Ca3Ga2N4 (Pnnm) / r²SCAN / formation energy: -0.93 eV per atom
BaNbS3 (P63/mmc) / r²SCAN / formation energy: -1.74 eV per atom
NaCaNi2O4 (P2/m) / r²SCAN / formation energy: -1.73 eV per atom
KCaF3 (Pm-3m) / r²SCAN / formation energy: -3.69 eV per atom
Ga3I2Br (Cm) / r²SCAN+rVV10 / formation energy: -0.46 eV per atom
BP (R3m) / r²SCAN / formation energy: -0.48 eV per atom; vs experiment: BP (phase not stated): formation enthalpy -27.6 kcal/mol, or -0.598 eV/atom (298 K, crystalline, fluorine bomb calorimetry)
LaPd2Al2 (I4/mmm) / r²SCAN / formation energy: -0.83 eV per atom
CsNa2Au3Bi2 (R-3m) / r²SCAN+rVV10 / formation energy: -0.36 eV per atom
In2SiF6 (C2/m) / r²SCAN+rVV10 / formation energy: -2.77 eV per atom
Cs2NbO3Cl (P4mm) / r²SCAN+rVV10 / formation energy: -2.60 eV per atom
BaAl3Ge (I4mm) / r²SCAN / formation energy: -0.32 eV per atom
Ag2Mo2O7 (P21) / r²SCAN+rVV10 / formation energy: -1.58 eV per atom
Al2AsHTe (P3m1) / GGA-PBEsol / formation energy: -0.26 eV per atom
Ca2BCN (Cm) / r²SCAN / formation energy: -0.80 eV per atom
Ba2ZnGe3 (Imm2) / r²SCAN+rVV10 / formation energy: -0.62 eV per atom
ordered KIn0.5Al0.5S2 (I-4) / r²SCAN / formation energy: -1.30 eV per atom